Simulation summary

Within the study of adsorption in the RPA (on RPBE's orbitals and structures), the (100) surface of BaPt2Al in Pmmn, No. 59 is found to have a ΔE_RPA(top − best non-top site) for CO of 0.08 eV and a ΔE_RPA (top − best non-top site) for H adsorption of 0.02 eV. The (0001) surface of Ir2B in P63/mmc, No. 194 was studied in the study of adsorption in the RPA (on RPBE's orbitals and structures), where its ΔE_RPA(top − best non-top site) for CO equals -0.58 eV. Within the study of adsorption in the RPA (on RPBE's orbitals and structures), the (110) surface of TbPdGa2 in Cmcm, No. 63 is found to have a ΔE_RPA(top − best non-top site) for CO of 0.22 eV. Within the study of adsorption in the RPA (on RPBE's orbitals and structures), the (111) surface of Ru in Fm-3m is found to have a ΔE_RPA(top − best non-top site) for CO of -0.14 eV. The (0001) surface of Mo4GaAlC2 in P-6m2 was studied in the study of adsorption in the RPA (on RPBE's orbitals and structures), where its ΔE_RPA(top − best non-top site) for CO equals -0.05 eV. Within the study of adsorption in the RPA (on RPBE's orbitals and structures), the (111) surface of NiAlSi in F-43m, No. 216 is found to have a ΔE_RPA(top − best non-top site) for CO of -0.41 eV. Within the study of adsorption in the RPA (on RPBE's orbitals and structures), the (0001) surface of MoPd3 in R-3m, No. 166 is found to have a ΔE_RPA(top − best non-top site) for CO of 0.49 eV and a ΔE_RPA (top − best non-top site) for H adsorption of 0.65 eV. The (001) surface of Zr3Ga5 in Cmcm was studied in the study of adsorption in the RPA (on RPBE's orbitals and structures), where its ΔE_RPA(top − best non-top site) for CO equals 0.37 eV. The (001) surface of Zr2Cd3In3 in Pmmm, No. 47 was studied in the study of adsorption in the RPA (on RPBE's orbitals and structures), where its ΔE_RPA(top − best non-top site) for CO equals 0.35 eV. The (100) surface of Pd3Pb2As in Cmc21, No. 36 was studied in the study of adsorption in the RPA (on RPBE's orbitals and structures), where its ΔE_RPA(top − best non-top site) for CO equals -0.16 eV. Within the study of adsorption in the RPA (on RPBE's orbitals and structures), the (100) surface of rock-salt ZrN in Fm-3m, No. 225 is found to have a ΔE_RPA(top − best non-top site) for CO of -0.09 eV. Within the study of adsorption in the RPA (on RPBE's orbitals and structures), the (0001) surface of Sr2PdZn in R3m, No. 160 is found to have a ΔE_RPA(top − best non-top site) for CO of 0.28 eV. The (0001) surface of Ta2AlC MAX phase in P63/mmc, No. 194 was studied in the study of adsorption in the RPA (on RPBE's orbitals and structures), where its ΔE_RPA(top − best non-top site) for CO equals 0.67 eV. The (010) surface of LiRh2Zn3 in Cmmm was studied in the study of adsorption in the RPA (on RPBE's orbitals and structures), where its ΔE_RPA(top − best non-top site) for CO equals -0.25 eV and its ΔE_RPA (top − best non-top site) for H adsorption equals 0.39 eV. The (100) surface of Ru2Be2Al in P4/mbm, No. 127 was studied in the study of adsorption in the RPA (on RPBE's orbitals and structures), where its ΔE_RPA(top − best non-top site) for CO equals -0.32 eV. Within the study of adsorption in the RPA (on RPBE's orbitals and structures), the (001) surface of MoPd7 in I4/mmm, No. 139 is found to have a ΔE_RPA(top − best non-top site) for CO of 0.31 eV and a ΔE_RPA (top − best non-top site) for H adsorption of 0.67 eV. The (10-14) surface of HfTiCN in R3m, No. 160 was studied in the study of adsorption in the RPA (on RPBE's orbitals and structures), where its ΔE_RPA(top − best non-top site) for CO equals -0.18 eV. Within the study of adsorption in the RPA (on RPBE's orbitals and structures), the (001) surface of SrYPd2 in P4/mmm is found to have a ΔE_RPA(top − best non-top site) for CO of 0.50 eV and a ΔE_RPA (top − best non-top site) for H adsorption of 0.03 eV. The (10-14) surface of Hf2CN in R-3m, No. 166 was studied in the study of adsorption in the RPA (on RPBE's orbitals and structures), where its ΔE_RPA(top − best non-top site) for CO equals -0.22 eV. Within the study of adsorption in the RPA (on RPBE's orbitals and structures), the (001) surface of YTaGe in P4/nmm is found to have a ΔE_RPA(top − best non-top site) for CO of 0.51 eV. Within the study of adsorption in the RPA (on RPBE's orbitals and structures), the (10-10) surface of Hf3Ni2Rh3B in P-62m, No. 189 is found to have a ΔE_RPA(top − best non-top site) for CO of 0.02 eV. Within the study of adsorption in the RPA (on RPBE's orbitals and structures), the (001) surface of Rh3AuZn4 in Pmmm, No. 47 is found to have a ΔE_RPA(top − best non-top site) for CO of -0.31 eV and a ΔE_RPA (top − best non-top site) for H adsorption of 0.34 eV. Within the study of adsorption in the RPA (on RPBE's orbitals and structures), the (100) surface of Ta2NbPd3 in Pmma, No. 51 is found to have a ΔE_RPA(top − best non-top site) for CO of 0.54 eV. Within the study of adsorption in the RPA (on RPBE's orbitals and structures), the (001) surface of TaPd6Pt in I4/mmm, No. 139 is found to have a ΔE_RPA(top − best non-top site) for CO of 0.49 eV and a ΔE_RPA (top − best non-top site) for H adsorption of 0.38 eV. Within the study of adsorption in the RPA (on RPBE's orbitals and structures), the (0001) surface of RhCu2 in P-3m1 is found to have a ΔE_RPA(top − best non-top site) for CO of -0.05 eV and a ΔE_RPA (top − best non-top site) for H adsorption of 0.66 eV. The (001) surface of La2Ni4CuGe3 in P-4m2, No. 115 was studied in the study of adsorption in the RPA (on RPBE's orbitals and structures), where its ΔE_RPA(top − best non-top site) for CO equals 0.20 eV. Within the study of adsorption in the RPA (on RPBE's orbitals and structures), the (111) surface of VRh3 in Pm-3m, No. 221 is found to have a ΔE_RPA(top − best non-top site) for CO of 0.07 eV.